{"compound": "AlN (aluminum nitride)", "system": "complex formed by Zr incorporated on the Al sublattice and Be incorporated on the Al sublattice, charge +1, spin 1/2, about C1 symmetry, nucleus: Al with 4 N at 1.87 to 1.90 Å, 1.89 Å from the atom with the most spin, the lower in isotropic coupling's size of 2 such", "method": "PBEsol on HSE06 geometries", "²⁷Al quadrupolar coupling constant [MHz]": 4.84, "Voronoi spin population of the atom [electrons]": 0.000}
{"compound": "α-aluminium oxide", "system": "complex formed by an Al vacancy and Hf incorporated on the Al sublattice, charge +2, spin 2, about C1 symmetry, nucleus: Al with 6 O at 1.82 to 1.95 Å, 1.95 Å from the atom with the most spin, mean of 2 alike", "method": "DD-PBE0 on HSE06 geometries", "remark": "the ground state is unsure", "²⁷Al quadrupolar coupling constant [MHz]": -3.16, "Voronoi spin population of the atom [electrons]": -0.010}
{"compound": "alpha-quartz SiO2", "space_group": "P3221", "system": "Al on Si's site next to Sn on Si's site, charge 0, spin 1/2, about C1 symmetry, nucleus: Al with 4 O at 1.69 to 1.82 Å, part of the defect, 1.82 Å from the atom with the most spin", "method": "DD-PBE0 on HSE06 geometries", "remark": "HSE06, which gave the structure, may spread the hole too far", "²⁷Al quadrupolar coupling constant [MHz]": 17.0, "Voronoi spin population of the atom [electrons]": -0.011}
{"compound": "bixbyite In2O3", "space_group": "Ia-3", "system": "Al on In's site next to Al on In's site, charge +1, spin 1/2, on the In site with 6 O at a mean 2.18 Å and the In site with 6 O at a mean 2.19 Å, about C1 symmetry, nucleus: Al with 5 O at 1.84 to 1.95 Å, part of the defect, 2.85 Å from the atom with the most spin", "method": "PBEsol on HSE06 geometries", "²⁷Al quadrupolar coupling constant [MHz]": 6.18, "Voronoi spin population of the atom [electrons]": -0.001}
{"compound": "C (carbon)", "space_group": "Fd3̄m", "system": "Al–vacancy pair, charge -2, spin 1/2, about C2h symmetry, nucleus: Al with 6 C at 2.00 to 2.02 Å, part of the defect, 2.02 Å from the atom with the most spin", "method": "DD-PBE0 on HSE06 geometries", "²⁷Al quadrupolar coupling constant [MHz]": -3.14, "Voronoi spin population of the atom [electrons]": 0.025}